Simulation summary

Cl adsorbed on clean TiN(100), coverage 2.8 nm⁻², reaction Cl(g) → Cl(surface), surface area of 0.71 nm² per cell by r2SCAN+rVV10 (remark: not checked against measurements) → mean reaction energy between zero coverage and this coverage -4.04 eV
a-InGaZnO4, O atom (neighbours Zn at 1.97 Å (which has 4 O), Ga at 1.99 Å (5 O), In at 2.13 Å (5 O), Zn at 2.16 Å (5 O)), quenched structure 2, no defects by LAK ΔSCF on r2SCAN geometries (remark: not checked against measurements; a learned potential made the glass) → O 1s core-level binding energy shift relative to the O average in the defect-free film -0.10 eV